Calculations on Ni₂CoFe₃ [C2/m] (+2% uniaxial deformation along [001], cell otherwise fixed) with PBE yield a magnetic moment of 1.77 μB/atom.
Calculations on NiCrSe₂ [P3̄m1] (+1.6% uniaxial deformation along [11̄00], cell otherwise fixed) with PBE yield a magnetic moment of 0.56 μB/atom.
Calculations on MnAg₂F₄ [Fmmm] with PBEsol yield a magnetic moment of 0.00 μB/atom.
With vdW-DF-C09, we obtain for MnBaAsCl [Cm] ((001)-plane biaxial strain: +1.2%) a magnetic moment of 0.00 μB/atom.
With LDA, we obtain for ordered MnGa₀.₅Al₀.₅Ge [P4mm] ((110)-plane biaxial strain: -2.4%) a magnetic moment of 0.48 μB/atom.
With rev-vdW-DF2, we obtain for VMoS₄ [P6̄m2] (-2% uniaxial deformation along [11̄00]) a magnetic moment of 0.11 μB/atom.
With PBE, we obtain for FeNi₃ [Pmmn] ((001)-plane biaxial strain: +2%) a magnetic moment of 1.17 μB/atom. Measurements on unstrained FeNi3 (Cu3Au type, Pm-3m) find a saturation moment per atom of 1.2 μB (ordered, approximate).
With HSE06@PBE, we obtain for HfZr2MoO8 [P-4m2] a magnetic moment of 0.17 μB/atom.
With PBEsol, we obtain for a sheet of VTiSe₂Te₂ (in-plane ε_xx = ε_yy = +2%) a magnetic moment of 0.22 μB/atom.
Calculations on B2 MnNi (keeping the NiTi lattice) with r2SCAN yield a magnetic moment of 2.44 μB/atom.
With PBEsol, we obtain for europium(II) hydride [Fm3̄m] a magnetic moment of 2.31 μB/atom.
With SCAN, we obtain for TaRuSr₂O₆ [P4/mmm] ((001)-plane biaxial strain: -0.8%) a magnetic moment of 0.11 μB/atom.
Calculations on a sheet of CrOBr with PBE yield a magnetic moment of 1.00 μB/atom.
Calculations on NiPd₃FeMn₃ [Imm2] (-3% uniaxial deformation along [100]) with PBEsol (remark: not the ground state) yield a magnetic moment of 1.97 μB/atom.
Calculations on VLaLiAs₂ [Pmmm] (in the ferromagnetic phase) with WC yield a magnetic moment of 0.41 μB/atom.
With PBE, we obtain for AlInMn [Fmmm] a magnetic moment of 0.61 μB/atom.